Relaxed structures from a DFT study of interstitial O near the interface of HfO2/SiO2 on Si(001)

They can include metastable forms and reference structures, such as a clean host or a free molecule. Learned potentials proposed many of the starting structures, and made any amorphous part.

A periodic cell (H4Hf33O131Si122, charge -2), relaxed in r2SCAN:
290
Lattice="10.8885 0 0 0 10.8885 0 1.0762 -0.3654 37.9438" pbc="T T T"
O 2.876 2.723 0.171
O 8.336 8.108 0.23
Si 9.475 9.268 0.249
Si 4.047 3.859 0.273
Si 2.018 7.043 0.346
Si 1.604 1.731 0.402
Si 4.13 9.382 0.406
Si 7.524 1.791 0.537
Si 7.212 6.966 0.489
Si 9.201 3.57 0.59
Si 0.261 8.141 1.521
Si 2.845 0.045 1.595
Si 5.695 2.776 1.633
Si 8.498 0.017 1.698
Si 3.039 5.46 1.704
Si 5.651 8.188 1.741
Si 0.116 2.754 1.847
Si 8.324 5.372 1.783
Si 4.296 1.365 2.955
Si 9.809 6.78 2.976
Si 1.554 9.514 2.979
Si 7.058 9.563 3.035
Si 1.582 4.145 3.055
Si 6.949 4.086 3.145
Si 4.358 6.79 3.115
Si 9.801 1.28 3.181
Si 5.649 0.011 4.369
Si 2.951 2.72 4.356
Si 8.369 2.687 4.429
Si 0.234 5.472 4.424
Si 8.428 8.148 4.35
Si 2.931 8.172 4.373
Si 5.665 5.448 4.517
Si 0.278 10.816 4.473
Si 4.31 9.519 5.748
Si 1.632 1.347 5.768
Si 7.005 1.338 5.77
Si 4.276 4.056 5.785
Si 9.759 4.067 5.76
Si 1.592 6.821 5.768
Si 7.083 6.812 5.785
Si 9.762 9.472 5.778
Si 2.974 -0.009 7.143
Si 8.387 -0.035 7.098
Si 0.239 2.698 7.115
Si 5.659 2.702 7.123
Si 2.936 5.443 7.119
Si 8.416 5.421 7.146
Si 0.23 8.13 7.149
Si 5.687 8.162 7.121
Si 4.343 1.344 8.508
Si 9.745 1.325 8.46
Si 7.025 4.05 8.482
Si 1.593 4.079 8.475
Si 4.324 6.775 8.478
Si 9.772 6.772 8.521
Si 1.598 9.495 8.484
Si 7.058 9.508 8.49
Si 11.084 -0.061 9.817
Si 2.986 2.746 9.823
Si 8.371 2.667 9.833
Si 2.98 8.143 9.842
Si 5.721 -0.017 9.851
Si 5.678 5.409 9.851
Si 11.128 5.402 9.866
Si 8.396 8.133 9.867
Si 1.597 1.335 11.057
Si 9.715 4.038 11.173
Si 1.617 6.776 11.199
Si 7.024 6.766 11.22
Si 4.388 9.491 11.187
Si 7.056 1.311 11.27
Si 4.35 4.061 11.262
Si 9.737 9.488 11.255
Si 3.001 0.039 12.39
Si 11.087 2.604 12.408
Si 5.711 2.677 12.646
Si 8.38 5.402 12.568
Si 2.995 5.471 12.59
Si 5.714 8.134 12.626
Si 11.143 8.12 12.567
Si 8.356 -0.092 12.681
Si 1.552 3.992 13.678
Si 1.715 9.543 13.729
Si 4.312 1.262 13.924
Si 9.828 1.257 13.901
Si 9.773 6.756 13.926
Si 7.07 4.042 14.019
Si 4.295 6.857 14.039
Si 7.041 9.428 14.154
Si 2.64 2.471 15.039
Si 0.593 0.108 15.149
Si 10.976 5.119 15.072
Si 8.779 2.872 15.197
Si 3.323 8.714 15.215
Si 5.132 10.351 15.236
Si 5.899 5.682 15.281
Si 8.284 7.783 15.462
O 1.592 1.33 15.56
O 9.886 4.009 15.646
O 7.09 6.707 15.72
H 0.888 5.741 16.146
O 3.029 3.322 16.351
O 8.278 2.045 16.505
O 11.237 10.173 16.541
H 5.405 -0.1 16.633
O 5.172 5.262 16.658
O 2.527 8.595 16.662
O 8.959 8.016 16.932
Si 1.318 9.289 17.535
O 6.548 3.385 17.8
Si 2.627 3.325 17.93
Si 7.936 2.573 18.018
O 10.064 5.825 17.96
O 1.122 3.951 18.088
Si 5.426 4.519 18.076
Si 9.825 7.413 18.198
O 11.272 8.148 18.177
O 2.654 1.81 18.454
O 9.29 3.372 18.457
O 3.949 4.039 18.561
Si 10.537 4.424 18.672
O 1.986 10.194 18.682
O 7.531 1.363 18.974
O 6.137 5.482 19.149
Si 2.074 0.719 19.491
O 9.057 7.67 19.602
O 0.565 1.207 19.846
O 6.685 9.962 20.067
O 10.714 4.679 20.233
Si 7.576 0.41 20.295
O 9.179 0.13 20.465
O 2.942 5.598 20.554
Si 6.474 5.117 20.715
O 2.963 0.626 20.817
O 7.859 4.36 21.038
O 4.186 8.003 20.96
Si 10.436 0.935 21.064
O 5.229 4.151 21.152
Si 9.241 7.916 21.216
O 6.533 6.575 21.414
Si 3.141 6.92 21.534
Hf 5.953 8.719 21.452
O 10.524 8.762 21.518
Si 3.724 4.555 21.59
O 7.13 1.127 21.657
O 10.08 2.332 21.882
Hf 9.718 4.396 21.874
O 9.314 6.488 22.047
O 7.951 8.533 22.027
O 2.856 3.336 22.145
O 1.841 7.615 22.086
O 11.125 0.173 22.313
O 5.248 10.25 22.621
O 3.895 5.864 22.651
Hf 3.207 1.009 22.752
Hf 0.876 9.092 23.031
O 11.306 4.828 23.144
Hf 7.562 6.65 23.321
O 2.693 9.946 23.266
Hf 6.572 0.817 23.538
O 4.921 1.937 23.459
O 1.652 1.838 23.664
O 5.84 7.759 23.659
O 6.449 5.009 23.802
Hf 10.487 1.505 23.944
O 8.875 4.858 23.949
O 8.443 1.953 24.013
Hf 1.858 3.842 24.207
O 3.83 4.153 24.432
Hf 4.421 9.265 24.367
O 3.455 7.474 24.476
O 11.517 7.834 24.6
Hf 10.461 6.065 24.713
O 8.76 7.495 24.727
O 10.687 10.614 24.747
Hf 4.826 5.868 24.764
O 6.27 10.152 24.922
Hf 7.532 3.615 25
O 3.712 0.42 25.081
O 10.986 3.045 25.239
O 6.513 1.73 25.475
Hf 4.473 2.454 25.525
O 1.391 5.525 25.497
O 5.697 4.071 26.019
O 2.574 2.874 26.062
Hf 2.221 7.388 26.072
O 6.647 6.43 26.19
O 3.83 8.996 26.368
O 8.576 9.856 26.478
O 3.805 6.023 26.56
O 9.795 6.062 26.582
Hf 8.269 7.664 26.705
Hf 6.807 -0.165 26.777
Hf 10.516 10.44 26.778
O 1.344 0.788 26.936
O 8.031 3.85 26.884
O 1.265 9.152 26.885
Hf 3.062 -0.173 26.99
O 9.86 1.492 27.068
Hf 0.878 2.742 27.188
O 4.658 1.133 27.364
O 6.567 8.88 27.577
Hf 6.446 5.06 27.752
O 9.962 8.021 27.981
O 7.22 1.227 28.191
O 10.342 3.995 28.239
O 1.983 6.994 28.169
Hf 8.829 2.581 28.358
O 2.153 3.886 28.387
O 4.845 3.836 28.474
Hf 3.374 5.526 28.511
O 7.984 6.269 28.458
Hf 9.907 5.942 28.694
O 5.216 6.485 28.852
O 2.644 9.886 28.941
O 10.551 10.383 28.895
Hf 11.697 8.583 28.972
Hf 5.531 2.044 29.105
O 0.885 1.92 29.383
O 7.231 3.554 29.374
Hf 5.76 8.389 29.355
O 5.349 10.503 29.559
O 3.719 1.591 29.93
O 10.987 7.003 30.121
Hf 2.32 3.026 30.213
O 9.215 1.947 30.278
O 2.934 5.152 30.441
O 7.351 8.24 30.391
Hf 3.61 10.437 30.518
Hf 10.844 0.541 30.57
O 9.457 4.715 30.782
O 4.397 8.534 30.905
O 11.725 9.413 30.915
O 5.791 2.594 31.232
Hf 7.852 3.3 31.339
O 1.914 0.903 31.622
O 1.002 3.756 31.648
Si 10.516 4.55 31.971
Si 7.657 8.471 31.951
O 3.423 3.405 32.15
O 7.048 4.987 32.103
Hf 11.099 7.91 32.109
O 9.828 0.16 32.286
O 2.342 7.261 32.26
O 9.113 7.922 32.267
O 7.393 10.025 32.304
Hf 2.447 5.229 32.441
Si 4.788 2.648 32.509
O 7.749 1.786 32.645
O 11.175 5.86 32.642
O 3.184 9.88 32.728
O 6.461 7.654 32.792
Si 8.351 0.32 32.897
O 4.244 1.155 32.903
Hf 4.015 7.995 32.92
Si 2.722 0.518 32.99
O 4.696 5.991 32.972
O 9.759 3.621 33.108
Si 6.341 5.998 33.101
O 5.414 3.348 33.858
O 11.183 8.74 33.942
O 1.912 0.82 34.328
O 2.398 5.229 34.429
O 8.22 0.109 34.532
O 7.159 5.885 34.527
Si 9.968 3.471 34.74
O 3.39 7.664 34.827
O 11.489 2.915 35.122
O 8.784 2.541 35.309
O 9.616 4.937 35.325
O 9.243 7.492 35.287
Si 1.941 1.989 35.445
O 3.471 2.574 35.379
Si 5.095 2.832 35.369
Si 2.428 6.49 35.423
Si 10.748 8.157 35.357
Si 7.793 1.274 35.549
Si 8.463 6.087 35.473
O 6.181 1.611 35.559
O 11.814 7.016 35.783
O 5.426 3.834 36.63
O 10.787 9.247 36.613
O 1.857 1.281 36.917
O 2.871 5.898 36.894
O 7.841 6.011 36.986
O 8.142 0.775 37.052
H 5.865 9.586 37.146
H 10.783 3.655 37.225
O 4.125 7.88 37.894

A periodic cell (H4Hf33O131Si122), relaxed in r2SCAN:
290
Lattice="10.8885 0 0 0 10.8885 0 1.0762 -0.3654 37.9438" pbc="T T T"
O 2.868 2.729 0.127
O 8.334 8.11 0.181
Si 9.474 9.27 0.246
Si 4.046 3.858 0.27
Si 1.605 1.734 0.406
Si 2.019 7.052 0.359
Si 4.121 9.387 0.396
Si 7.214 6.971 0.483
Si 7.527 1.801 0.551
Si 9.2 3.582 0.585
Si 0.261 8.154 1.524
Si 2.847 0.053 1.594
Si 5.693 2.787 1.635
Si 8.504 0.025 1.697
Si 3.048 5.468 1.703
Si 5.651 8.201 1.726
Si 0.119 2.772 1.839
Si 8.329 5.387 1.78
Si 4.293 1.381 2.957
Si 9.807 6.798 2.979
Si 1.552 9.534 2.982
Si 7.055 9.578 3.029
Si 6.949 4.106 3.143
Si 1.583 4.163 3.054
Si 4.364 6.808 3.112
Si 9.806 1.298 3.177
Si 5.654 0.034 4.366
Si 2.953 2.745 4.357
Si 8.374 2.71 4.425
Si 0.239 5.497 4.423
Si 2.937 8.194 4.37
Si 8.428 8.173 4.35
Si 5.671 5.474 4.518
Si 0.282 10.843 4.476
Si 4.312 9.548 5.747
Si 1.634 1.379 5.771
Si 7.008 1.366 5.767
Si 4.277 4.087 5.785
Si 9.761 4.096 5.758
Si 7.086 6.843 5.788
Si 1.595 6.85 5.767
Si 9.761 9.503 5.778
Si 2.981 0.027 7.142
Si 8.39 0.001 7.101
Si 0.244 2.736 7.117
Si 5.666 2.737 7.12
Si 2.939 5.479 7.121
Si 8.423 5.457 7.145
Si 0.233 8.166 7.146
Si 5.692 8.199 7.123
Si 4.348 1.386 8.507
Si 9.747 1.367 8.46
Si 1.593 4.121 8.482
Si 7.029 4.091 8.479
Si 4.327 6.816 8.478
Si 9.776 6.812 8.522
Si 1.601 9.535 8.479
Si 7.059 9.55 8.496
Si 11.091 -0.015 9.811
Si 8.377 2.717 9.833
Si 2.996 2.793 9.824
Si 5.684 5.454 9.849
Si 2.984 8.192 9.839
Si 5.726 0.035 9.857
Si 11.13 5.452 9.875
Si 8.399 8.175 9.869
Si 1.604 1.383 11.052
Si 9.709 4.094 11.182
Si 1.625 6.832 11.202
Si 7.023 6.814 11.223
Si 4.386 9.545 11.188
Si 9.743 9.538 11.248
Si 7.058 1.375 11.274
Si 4.359 4.115 11.266
Si 3.003 0.097 12.398
Si 11.101 2.664 12.396
Si 3.011 5.534 12.591
Si 8.367 5.454 12.587
Si 5.712 8.19 12.622
Si 11.15 8.181 12.566
Si 8.363 -0.033 12.665
Si 5.721 2.746 12.662
Si 1.563 4.057 13.67
Si 1.712 9.61 13.743
Si 4.316 1.33 13.928
Si 9.839 1.317 13.879
Si 9.773 6.824 13.918
Si 7.053 4.113 14.073
Si 4.295 6.93 14.053
Si 7.037 9.502 14.132
Si 2.647 2.544 15.038
Si 10.979 5.184 15.05
Si 0.599 0.196 15.146
Si 8.801 2.926 15.178
Si 3.322 8.79 15.225
Si 5.136 10.418 15.234
Si 5.896 5.797 15.337
Si 8.289 7.883 15.43
O 1.596 1.416 15.581
O 9.901 4.068 15.65
O 7.12 6.795 15.755
H 0.887 5.798 16.135
O 3.029 3.384 16.379
O 8.35 2.078 16.517
H 5.42 -0.041 16.634
O 11.248 10.293 16.566
O 2.535 8.691 16.695
O 5.162 5.521 16.775
O 8.967 8.182 16.904
O 6.397 3.395 17.419
Si 1.333 9.412 17.54
Si 7.84 2.774 17.891
Si 2.568 3.417 17.932
Si 5.349 4.501 18.006
O 10.083 6.013 17.969
O 1.049 4.021 18.09
Si 9.816 7.597 18.166
O 11.259 8.32 18.24
O 9.129 3.65 18.38
O 2.67 1.933 18.543
O 3.851 4.201 18.586
Si 10.466 4.569 18.612
O 2.014 10.301 18.71
O 7.405 1.817 19.1
O 6.215 4.996 19.274
Si 2.095 0.808 19.534
O 9.005 7.857 19.571
O 6.628 10.321 19.846
O 0.595 1.325 19.903
O 10.626 4.75 20.202
Si 7.55 0.714 20.252
O 5.997 7.286 20.315
O 9.139 0.364 20.359
Si 6.381 4.78 20.84
O 2.961 0.635 20.883
Si 10.407 1.072 21.053
Si 9.034 7.998 21.178
Hf 5.862 9.105 21.159
O 7.793 4.23 21.304
O 6.215 6.365 21.436
O 5.158 3.938 21.476
O 7.12 1.178 21.726
O 3.297 5.806 21.67
O 10.145 8.922 21.765
O 10.068 2.435 21.936
Hf 9.716 4.477 21.87
O 9.113 6.544 21.948
O 4.165 8.317 22.047
O 7.616 8.516 21.955
O 1.554 7.765 22.102
O 2.721 3.18 22.22
Si 3.803 4.365 22.226
O 11.016 0.264 22.318
Si 3.007 7.228 22.388
O 5.135 10.52 22.609
Hf 3.165 1.022 22.827
Hf 11.522 9.232 23.145
O 11.269 4.868 23.176
Hf 7.52 6.701 23.356
O 2.51 9.994 23.356
Hf 6.503 0.908 23.593
O 4.856 2.07 23.672
O 1.562 1.784 23.788
O 6.426 5.049 23.773
O 3.771 4.628 23.872
Hf 10.41 1.534 23.963
O 8.378 2.032 24.039
O 8.828 4.914 23.977
O 3.284 7.209 24.069
O 5.836 7.621 24.086
Hf 4.404 9.219 24.119
Hf 1.799 3.807 24.202
O 11.431 7.812 24.663
O 10.579 10.592 24.736
Hf 10.399 6.027 24.79
O 8.699 7.467 24.787
O 6.245 10.143 24.837
Hf 7.481 3.648 25.002
Hf 4.994 5.932 24.984
O 3.728 0.362 25.094
O 10.949 3.084 25.267
O 1.34 5.475 25.525
O 6.548 1.671 25.597
Hf 4.513 2.232 25.801
O 2.675 3.021 25.933
O 5.568 4.039 25.903
Hf 2.129 7.321 26.014
O 3.679 8.784 26.026
O 6.684 6.26 26.318
O 3.736 6.033 26.522
O 8.565 9.765 26.544
O 9.729 5.995 26.643
Hf 6.775 -0.244 26.747
O 1.419 0.775 26.848
Hf 8.254 7.59 26.804
Hf 10.485 10.423 26.795
O 7.961 3.751 26.907
O 1.236 9.113 26.873
Hf 2.985 10.473 26.908
O 9.894 1.454 27.04
Hf 0.897 2.716 27.174
O 4.674 0.848 27.387
O 6.443 8.809 27.552
Hf 6.471 4.901 27.884
O 9.926 7.937 28.047
O 1.927 6.914 28.088
O 7.248 1.099 28.205
O 10.347 3.912 28.217
O 2.199 3.794 28.34
Hf 8.834 2.488 28.379
O 4.881 3.597 28.379
Hf 3.33 5.475 28.497
O 7.967 6.173 28.565
Hf 9.899 5.849 28.78
O 5.189 6.36 28.854
O 2.735 9.719 28.868
O 10.585 10.332 28.878
Hf 11.684 8.507 28.982
Hf 5.574 1.844 29.212
O 0.897 1.86 29.351
O 7.258 3.459 29.406
Hf 5.731 8.31 29.389
O 5.382 10.469 29.686
O 3.699 1.495 29.907
O 11.042 6.925 30.121
Hf 2.33 2.958 30.212
O 9.248 1.883 30.276
O 2.911 5.092 30.393
O 7.346 8.202 30.371
Hf 3.57 10.35 30.524
Hf 10.867 0.487 30.587
O 9.498 4.668 30.749
O 4.363 8.449 30.881
O 0.889 9.356 30.887
O 5.814 2.502 31.24
Hf 7.891 3.238 31.396
O 1.912 0.853 31.612
O 1.021 3.692 31.646
Si 7.68 8.4 31.939
Si 10.542 4.502 31.963
O 3.46 3.361 32.094
O 7.045 4.924 32.08
Hf 11.136 7.861 32.141
O 9.142 7.839 32.199
O 9.849 0.089 32.277
O 2.365 7.2 32.258
O 7.431 9.947 32.315
Si 4.8 2.586 32.52
Hf 2.482 5.174 32.465
O 7.773 1.701 32.629
O 11.202 5.809 32.633
O 3.178 9.826 32.695
O 6.471 7.585 32.757
Si 8.376 0.242 32.923
O 4.236 1.099 32.888
Si 2.719 0.465 32.996
O 4.699 5.934 32.952
Hf 4.028 7.941 32.954
O 9.733 3.582 33.065
Si 6.348 5.932 33.098
O 5.423 3.303 33.846
O 11.175 8.716 33.927
O 1.905 0.768 34.321
O 2.412 5.194 34.426
O 8.236 0.061 34.547
O 7.165 5.833 34.508
Si 9.96 3.432 34.726
O 3.388 7.616 34.812
O 11.486 2.875 35.064
O 9.238 7.464 35.237
O 3.467 2.537 35.326
O 8.764 2.507 35.256
O 9.619 4.909 35.276
Si 1.937 1.952 35.441
Si 5.095 2.792 35.375
Si 2.419 6.451 35.441
Si 10.735 8.136 35.359
O 6.177 1.563 35.53
Si 8.467 6.057 35.469
Si 7.79 1.237 35.561
O 11.8 6.977 35.733
O 5.431 3.81 36.607
O 10.796 9.228 36.591
O 1.854 1.268 36.909
O 2.859 5.889 36.903
O 7.855 5.992 36.973
O 8.149 0.776 37.058
H 5.847 9.592 37.129
H 10.765 3.643 37.202
O 4.117 7.884 37.862

A periodic cell (H4Hf33O131Si122), relaxed in r2SCAN:
290
Lattice="10.8885 0 0 0 10.8885 0 1.0762 -0.3654 37.9438" pbc="T T T"
O 2.861 2.724 0.124
O 8.324 8.108 0.181
Si 9.469 9.263 0.249
Si 4.04 3.851 0.272
Si 1.597 1.73 0.401
Si 2.01 7.041 0.353
Si 4.109 9.38 0.399
Si 7.518 1.795 0.548
Si 7.208 6.966 0.483
Si 9.19 3.576 0.587
Si 0.251 8.141 1.525
Si 2.833 0.046 1.596
Si 5.682 2.776 1.636
Si 8.491 0.016 1.697
Si 3.034 5.459 1.704
Si 5.639 8.191 1.728
Si 0.108 2.762 1.839
Si 8.316 5.38 1.783
Si 4.279 1.372 2.96
Si 9.793 6.79 2.984
Si 1.538 9.525 2.983
Si 7.041 9.569 3.032
Si 6.935 4.098 3.145
Si 1.569 4.154 3.057
Si 4.349 6.8 3.114
Si 9.79 1.291 3.179
Si 5.637 0.023 4.371
Si 2.937 2.734 4.363
Si 8.357 2.701 4.429
Si 0.223 5.486 4.429
Si 2.92 8.185 4.374
Si 8.412 8.163 4.355
Si 5.653 5.463 4.52
Si 0.264 10.832 4.479
Si 1.615 1.367 5.777
Si 6.989 1.358 5.773
Si 4.26 4.077 5.791
Si 9.742 4.087 5.765
Si 1.577 6.841 5.773
Si 7.066 6.832 5.793
Si 4.293 9.538 5.753
Si 9.743 9.494 5.784
Si 8.37 -0.008 7.106
Si 0.223 2.723 7.123
Si 5.646 2.727 7.13
Si 2.919 5.467 7.127
Si 5.671 8.186 7.129
Si 2.96 0.014 7.151
Si 8.401 5.446 7.154
Si 0.214 8.156 7.155
Si 4.322 1.377 8.516
Si 9.726 1.356 8.471
Si 1.571 4.11 8.486
Si 7.009 4.078 8.493
Si 4.304 6.804 8.486
Si 9.753 6.803 8.53
Si 1.579 9.524 8.494
Si 7.036 9.541 8.499
Si 11.066 -0.025 9.828
Si 2.964 2.78 9.835
Si 5.702 0.023 9.862
Si 8.358 2.703 9.85
Si 5.658 5.441 9.859
Si 11.106 5.437 9.88
Si 2.96 8.175 9.853
Si 8.377 8.171 9.875
Si 1.571 1.377 11.076
Si 9.696 4.079 11.199
Si 1.594 6.813 11.216
Si 7 6.809 11.225
Si 4.362 9.536 11.193
Si 7.034 1.355 11.286
Si 4.327 4.1 11.273
Si 9.716 9.531 11.266
Si 2.975 0.081 12.407
Si 11.075 2.654 12.443
Si 2.973 5.508 12.608
Si 8.349 5.452 12.582
Si 5.69 8.185 12.626
Si 11.12 8.166 12.579
Si 8.338 -0.042 12.695
Si 5.686 2.724 12.663
Si 1.547 4.033 13.73
Si 1.676 9.601 13.751
Si 4.287 1.306 13.94
Si 9.792 1.32 13.932
Si 9.746 6.808 13.936
Si 7.022 4.112 14.041
Si 4.261 6.925 14.038
Si 7.012 9.479 14.157
Si 2.633 2.502 15.092
Si 10.949 5.176 15.084
Si 0.559 0.173 15.17
Si 8.738 2.957 15.205
Si 3.285 8.772 15.231
Si 5.105 10.395 15.247
Si 5.855 5.776 15.3
Si 8.255 7.843 15.461
O 1.571 1.375 15.621
O 9.855 4.077 15.689
O 7.073 6.762 15.765
H 0.851 5.802 16.166
O 3.063 3.284 16.448
O 8.203 2.176 16.542
H 5.38 -0.059 16.647
O 11.197 10.239 16.571
O 5.083 5.447 16.698
O 2.497 8.658 16.699
O 8.925 8.101 16.948
Si 1.292 9.371 17.549
O 6.526 3.642 17.828
Si 7.87 2.763 18.015
Si 2.62 3.376 18.003
O 10.052 5.925 17.989
O 1.095 3.982 18.116
Si 5.334 4.701 18.1
Si 9.796 7.515 18.196
O 11.233 8.258 18.244
O 9.248 3.485 18.514
O 3.874 4.216 18.63
O 2.721 1.918 18.678
Si 10.523 4.513 18.658
O 1.973 10.283 18.698
O 7.389 1.61 19.02
O 5.963 5.643 19.259
Si 2.088 0.749 19.587
O 8.999 7.76 19.62
O 0.589 1.288 19.936
O 6.639 10.163 20.012
O 10.704 4.779 20.23
Si 7.52 0.632 20.285
O 9.116 0.32 20.401
Si 6.346 5.283 20.792
O 2.916 0.487 20.945
Si 10.372 1.069 21.064
O 7.788 4.628 21.104
O 2.681 5.153 21.162
Si 9.205 8.034 21.21
O 3.58 6.316 21.274
O 5.24 4.219 21.365
Hf 6.009 8.913 21.361
O 6.348 6.766 21.489
O 10.385 8.993 21.545
O 7.108 1.262 21.703
Hf 9.685 4.501 21.823
O 10.009 2.456 21.899
Si 3.785 4.267 22.019
O 4.141 8.486 22.015
O 9.324 6.633 22.081
O 7.873 8.638 22.055
O 2.903 2.945 22.198
O 1.496 7.703 22.2
O 10.964 0.305 22.367
Si 3.01 7.402 22.384
O 5.352 10.421 22.631
Hf 3.182 0.99 22.861
O 11.255 4.796 23.151
Hf 11.512 9.275 23.164
Hf 7.576 6.681 23.316
O 2.503 9.954 23.407
Hf 6.58 0.918 23.597
O 3.716 4.784 23.604
O 4.923 2.035 23.677
O 1.569 1.791 23.778
O 6.441 5.054 23.751
O 8.828 4.92 23.95
Hf 10.416 1.577 23.968
O 8.394 2.065 24.03
O 3.335 7.285 24.045
O 5.875 7.66 24.041
Hf 1.843 3.825 24.147
Hf 4.461 9.249 24.179
Hf 10.424 6.044 24.734
O 11.427 7.853 24.688
O 10.575 10.627 24.745
O 8.72 7.486 24.78
Hf 4.992 5.937 24.887
O 6.265 10.17 24.908
Hf 7.476 3.673 24.994
O 3.75 0.353 25.078
O 10.993 3.117 25.266
O 1.385 5.504 25.44
O 6.596 1.692 25.62
Hf 4.562 2.219 25.805
O 5.546 4.052 25.826
O 2.737 3.058 25.86
Hf 2.146 7.343 25.993
O 3.717 8.788 26.065
O 6.695 6.265 26.273
O 3.758 6.034 26.464
O 9.774 6.003 26.602
O 8.598 9.778 26.559
Hf 6.808 -0.236 26.792
O 1.459 0.804 26.834
Hf 8.281 7.597 26.77
Hf 10.508 10.447 26.796
O 7.966 3.774 26.898
O 1.266 9.141 26.875
Hf 3.006 10.478 26.926
O 9.924 1.481 27.037
Hf 0.927 2.737 27.142
O 4.707 0.837 27.386
O 6.484 8.801 27.556
Hf 6.49 4.937 27.849
O 9.96 7.94 28.027
O 1.942 6.918 28.056
O 7.286 1.125 28.228
O 10.384 3.935 28.199
O 4.923 3.592 28.319
O 2.248 3.787 28.3
Hf 8.864 2.522 28.377
Hf 3.349 5.486 28.453
O 7.993 6.185 28.529
Hf 9.93 5.87 28.751
O 5.199 6.37 28.828
O 2.753 9.734 28.879
O 10.605 10.345 28.875
Hf 11.703 8.522 28.978
Hf 5.609 1.877 29.207
O 0.918 1.876 29.341
O 7.28 3.486 29.402
Hf 5.755 8.312 29.385
O 5.416 10.47 29.671
O 3.732 1.512 29.896
O 11.068 6.935 30.108
Hf 2.352 2.97 30.191
O 9.276 1.909 30.27
O 2.929 5.1 30.354
O 7.364 8.184 30.373
Hf 3.614 10.367 30.523
Hf 10.888 0.505 30.582
O 9.517 4.687 30.733
O 4.389 8.461 30.879
O 0.891 9.368 30.885
O 5.832 2.529 31.232
Hf 7.913 3.261 31.389
O 1.935 0.865 31.599
O 1.042 3.709 31.625
Si 10.563 4.516 31.946
Si 7.697 8.407 31.938
O 3.478 3.379 32.076
O 7.066 4.945 32.075
Hf 11.15 7.874 32.138
O 2.383 7.217 32.243
O 9.159 7.848 32.201
O 9.867 0.11 32.271
O 7.451 9.96 32.292
Hf 2.501 5.192 32.44
Si 4.816 2.607 32.511
O 7.785 1.715 32.612
O 11.222 5.821 32.618
O 3.202 9.842 32.688
O 6.487 7.602 32.766
Si 8.39 0.257 32.908
O 4.253 1.117 32.873
O 4.714 5.948 32.935
Si 2.736 0.48 32.985
O 9.752 3.595 33.049
Hf 4.044 7.955 32.951
Si 6.363 5.946 33.094
O 5.429 3.32 33.842
O 11.185 8.723 33.927
O 1.917 0.778 34.308
O 2.427 5.202 34.402
O 8.241 0.07 34.531
O 7.169 5.839 34.508
Si 9.971 3.44 34.712
O 3.398 7.619 34.805
O 11.496 2.884 35.055
O 8.775 2.512 35.238
O 9.245 7.467 35.235
O 3.475 2.543 35.32
O 9.626 4.914 35.265
Si 1.945 1.958 35.433
Si 5.102 2.801 35.37
Si 2.429 6.451 35.428
Si 10.743 8.136 35.356
Si 7.799 1.245 35.548
O 6.186 1.573 35.516
Si 8.474 6.059 35.467
O 11.809 6.975 35.719
O 5.431 3.809 36.611
O 10.802 9.22 36.596
O 1.854 1.27 36.898
O 2.861 5.883 36.89
O 8.154 0.783 37.045
O 7.86 5.987 36.969
H 5.836 9.587 37.133
H 10.75 3.635 37.202
O 4.105 7.878 37.863
